Crystal  Space group  System  Theory  Remark  Result
tetragonal BaAuZn2Pb  No. 107  in the BaAuZn2Ge lattice  r2SCAN  -  mean nearest-neighbour (NN) spacing 2.752 Å; average Pb-site bond length (5 nearest neighbors) 2.713 Å
alpha-N  Pa-3  at 1.5 GPa  HSE06+D3  -  mean nearest-neighbour (NN) spacing 1.101 Å; shortest center-to-vertex distance in the N coordination polyhedron 1.101 Å; longest N bond length in the first coordination shell 1.101 Å
orthorhombic Sn4Cd4Te3Se5  No. 35  in the Sn4Zn4Te3Se5 lattice  r²SCAN+rVV10  -  mean nearest-neighbour (NN) spacing 2.758 Å; average Cd-site bond length (8 nearest neighbors) 2.902 Å
rhombohedral Ta2W3Mo2  No. 166  under biaxial strain of +2% in the (0001) plane, other dimensions fixed  r2SCAN  -  mean nearest-neighbour (NN) spacing 2.750 Å; shortest center-to-vertex distance in the Ta coordination polyhedron 2.748 Å; longest Ta bond length in the first coordination shell 3.238 Å
rhombohedral CuGeNS  No. 160  -  r2SCAN  doubtful: two programs disagree under PBEsol  mean nearest-neighbour (NN) spacing 1.822 Å; lattice parameter c 19.03 Å; mean distance between the Ge site and its first-shell neighbors 1.640 Å
tetragonal B2PSb  No. 122  in the B2PAs lattice  HSE06  -  mean nearest-neighbour (NN) spacing 1.950 Å; average Sb-site bond length (4 nearest neighbors) 2.158 Å
trigonal Li3ScBi2  No. 164  in the Li3YBi2 lattice  PBEsol  -  mean nearest-neighbour (NN) spacing 2.851 Å; average Sc-site bond length (14 nearest neighbors) 3.404 Å
ilmenite-type CuVO3  No. 148  under uniaxial strain of +4.5% in the [0001] direction, other dimensions fixed  r2SCAN  -  mean nearest-neighbour (NN) spacing 1.835 Å; shortest center-to-vertex distance in the O coordination polyhedron 1.778 Å; longest O bond length in the first coordination shell 2.314 Å